Simulation summary

At the r2SCAN level, PdPt9Cu2 (space group P4/mmm) shows a colour parameter L* of 89, a color coordinate a* of -1, a yellowness (b*) of 4 and a C* of 4. At the r2SCAN+rVV10 level, C16H15NO2S (space group P-1, #2) shows an average volume per atom of 9.2 Å³/atom. At the r2SCAN+rVV10 level, C11H14N2O4 (space group P2_1, #4) shows an average volume per atom of 8.6 Å³/atom. At the r2SCAN+rVV10 level, Li2CaGeCl6 (space group C2/c) shows a hole effective mass at 13° from [10−1] of 2.1 m₀, an effective mass of holes in the b direction of 6.0 m₀ and a hole effective mass at 18° from [101] of 9.2 m₀. At the r2SCAN+rVV10 level, TiGeSe3 (space group Pnma) shows an elastic tensor component C11 of 36.5 GPa, an elastic tensor component C12 of 20.5 GPa, an elastic tensor component C13 of 16.6 GPa, an elastic tensor component C22 of 104 GPa, an elastic tensor component C23 of 14.9 GPa and an elastic tensor component C33 of 30.9 GPa. According to r2SCAN+U+rVV10, Cs3Mn2Br2Cl5 (space group I4/mmm) has an ab-plane hole mass of 6.7 m₀ and a hole effective mass along [001] of 2.9 m₀. According to r2SCAN, Ti2ZnGa (space group Fm-3m, #225) has an unscreened free-carrier plasma energy ħω_p of 3.33 eV, a lowest plasmon frequency of 15.48 eV, a negative of the ratio of the real to the imaginary part of the permittivity at 633 nm of 0.09, a solar absorptance α_s (opaque) of 47 %, a luminous transmittance of a 10 nm thick film of 25 % and an interband ε_2 averaged over 800–2500 nm of 24. At the r2SCAN level, MnNi9Ge2 (space group P4/mmm, #123) shows an on-site magnetic moment m_Mn of 3.59 Bohr magnetons. At the HSE06 level, Ag2TeS (space group P2_1, #4) shows a theoretical energy band gap of 1.18 eV. According to r2SCAN, CsTcF5 (space group Imma, #74) has a NN Tc–F separation of 1.91 Å and a NN Cs–F separation of 3.01 Å. According to r2SCAN, AgInSn3 (space group C2/m) has a theoretical energy band gap of 0.00 eV. According to r2SCAN, EuPtGe3 (space group I4mm, #107) has a heat of formation of -0.69 eV/atom.